DFT results

Calculations on Si: the Si(001) surface with 3 N and 2 O added, structure 121ef4 with PBEsol yield an energy referenced to the starting point of -0.13 eV.
With r2SCAN meta-GGA, we obtain for MgO: MgO with 1 C, 1 O and 3 H added, and 1 Mg removed, in charge state +1, structure 0f4af7 an energy referenced to the starting point of 0.03 eV.
With r2SCAN meta-GGA, we obtain for Al2O3: α-Al2O3 with 1 N added and 3 O removed, in charge state +1, structure 5cd89a an energy referenced to the starting point of -0.47 eV.
With r2SCAN meta-GGA, we obtain for ML MoS2 structure no. 202725 (atoms added: 2 O and 1 H, atoms removed: 1 Mo) an energy referenced to the starting point of -4.50 eV.
With PBEsol, we obtain for WSe2: monolayer WSe2 with 2 Nb added, and 1 Se and 2 W removed, structure 71b864 an energy referenced to the starting point of -0.27 eV.
Calculations on HfO2: monoclinic HfO2 with 1 C and 4 H added, in charge state +2, structure 37822d with PBEsol yield an energy referenced to the starting point of -4.55 eV.
With r2SCAN meta-GGA, we obtain for Ge: germanium with 1 B and 1 N added, and 3 Ge removed, in charge state −1, structure c3bbf3 an energy referenced to the starting point of -0.25 eV.
With PBEsol, we obtain for TiN: the TiN(001) surface with 1 N, 1 Si and 1 Ti added, structure b785c9 an energy referenced to the starting point of -0.24 eV.
With PBEsol, we obtain for AlN: AlN with 3 N, 1 Sc and 1 Si added, and 2 Al removed, in charge state +1, structure 7dca50 an energy referenced to the starting point of 0.17 eV.
Calculations on GaN: GaN with 2 N added, in charge state +1, structure adc547 with PBEsol yield an energy referenced to the starting point of 0.95 eV.
With PBEsol, we obtain for SiO2: α-quartz with 1 N and 2 Si added, and 1 O removed, in charge state −1, structure 738892 an energy referenced to the starting point of -5.92 eV.
With PBEsol, we obtain for BN: monolayer hexagonal BN with 1 O added, and 2 B and 1 N removed, structure 0a3057 an energy referenced to the starting point of -1.57 eV.
Calculations on Ru: the Ru(0001) surface with 2 Cl and 1 Cu added, and 1 Ru removed, structure 28303e with r2SCAN meta-GGA yield an energy referenced to the starting point of -0.32 eV.
With PBEsol, we obtain for SiC: 4H-SiC with 1 Al and 3 C added, and 3 Si removed, structure 301c0c an energy referenced to the starting point of -1.22 eV.
Calculations on InP: the InP(110) surface with 2 O and 2 H added, and 3 In removed, structure 20e8e0 with r2SCAN meta-GGA yield an energy referenced to the starting point of -3.36 eV.
Calculations on WS2: monolayer WS2 with 3 W removed, structure 7bc212 with r2SCAN meta-GGA yield an energy referenced to the starting point of -1.58 eV.
With PBEsol, we obtain for GaAs: GaAs with 1 Te added and 3 As removed, in charge state −1, structure b6f9cf an energy referenced to the starting point of -0.54 eV.